Calculated properties

YPdGa [No. 62]; GGA-PBEsol; minimum plasma energy ħω_p over all directions 2.90 eV; maximum plasma frequency over all directions 4.09 eV; RMS Fermi velocity vF,rms 4.18 10⁵ m/s; ρ0λ 15.7 10⁻¹⁶ Ω m²; ρλ figure of merit along the optimum axis 13.0 10⁻¹⁶ Ω m²; resistivity–mean free path product along the least favorable axis 25.1 10⁻¹⁶ Ω m²
Ba2ZnTeO6 [Fm-3m]; r²SCAN; r2SCAN-BTE κl ∥ a at 300 K 4.45 W m⁻¹ K⁻¹; lattice thermal conductivity along the b axis at 300 K (BTE, r2SCAN) 4.45 W m⁻¹ K⁻¹; phonon thermal conductivity along the c axis at 300 K from r2SCAN Boltzmann transport calculations 4.45 W m⁻¹ K⁻¹; phonon mean free path at 50% cumulative lattice thermal conductivity at 300 K (BTE, r2SCAN) 15.8 nm; average LTC at 300 K excluding isotope scattering, from r2SCAN Boltzmann transport calculations 4.49 W m⁻¹ K⁻¹; Γ_4ph/Γ_total of heat-carrying phonons at 300 K (r2SCAN, BTE) 13.1 %
ordered Mg₀.₄Cd₀.₆Se [No. 119]; the Wannier-Mott model (on r2SCAN's masses and permittivity) (remark: by the Wannier-Mott model); calculated Eb of the optical-gap exciton 0.05 eV
cobalt(II) aluminate spinel; Boltzmann equation in r2SCAN (remark: without scattering by spins); κL,max/κL,min at 300 K (r2SCAN, BTE) 1.00; lowest principal lattice thermal conductivity at 300 K from the phonon Boltzmann equation with r2SCAN force constants 29.04 W m⁻¹ K⁻¹; r2SCAN BTE lattice thermal conductivity at 300 K, averaged over x, y and z 29.04 W m⁻¹ K⁻¹
Ti₃GeO₈ [No. 21], gap: own; r2SCAN with the gap of HSE06, with independent particles; largest principal refractive index in the long-wavelength limit 2.20; WDD single-effective-oscillator energy Eo 7.7 eV
Sc₃GaN [No. 221]; r2SCAN with the coupling to phonons; electronic specific heat coefficient γ calculated with r2SCAN 6.10 mJ/(mol K²)
BiZrO₄ [No. 2]; r2SCAN+rVV10; calculated energy band gap 1.32 eV
Cu3In2GaS6 [C2]; HSE; calculated energy band gap 1.55 eV
Ag₂BeSnTe₄ [No. 121]; HSE; calculated energy band gap 0.37 eV
CdAlBiTe [No. 160], (01-18) facet; GGA-PBEsol; surface energy 0.37 J/m²
Hf₃Nb₂Ga₃ [No. 193]; r2SCAN, quasi-harmonic to first order; mean linear thermal expansion coefficient at 300 K from r2SCAN 7.3 10⁻⁶/K; linear thermal expansivity α averaged from 300 K to 1000 K using the r2SCAN meta-GGA 7.6 10⁻⁶/K; Grüneisen γ (300 K, r²SCAN) 1.46; r2SCAN thermal pressure coefficient at 300 K 3.14 MPa/K
Sr₂RuN₂ [No. 139]; r²SCAN; frequency of the highest optical mode at q = 0 neglecting LO–TO splitting 844 cm⁻¹; lowest optic-mode frequency ω_opt,min 105 cm⁻¹; root-mean-square vibrational frequency 312 cm⁻¹
β-tantalum oxide nitride [No. 14]; HSE; lattice thermal conductivity κa at 300 K (Boltzmann transport, HSE06 hybrid functional) 24.95 W m⁻¹ K⁻¹; HSE06-BTE κl ∥ b at 300 K 26.05 W m⁻¹ K⁻¹; HSE06 lattice thermal conductivity κ_lat in the c direction at 300 K from the phonon Boltzmann equation 25.15 W m⁻¹ K⁻¹; HSE06 BTE mean free path Λ50 at 50% thermal conductivity accumulation at 300 K 73.8 nm; isotopically pure mean κL at 300 K (HSE06, BTE) 25.53 W m⁻¹ K⁻¹; proportion of heat-carrying phonon scattering due to 4-phonon interactions at 300 K (Peierls-Boltzmann equation, HSE06 hybrid functional) 2.4 %
trilithium tantalate (Li₃TaO₄) [No. 13]; r2SCANh, of the electrons alone, at long wavelengths; double refraction 0.044; refractive index 1.861
Cd₅OS₄ [No. 119]; DD-r2SCANH with spin-orbit coupling; excess of the smallest direct bandgap over the fundamental bandgap at the DD-r2SCANH level 0.00 eV
ordered CdTe₀.₇₅Se₀.₂₅ [No. 25], (001) facet; r²SCAN; surface energy 0.37 J/m²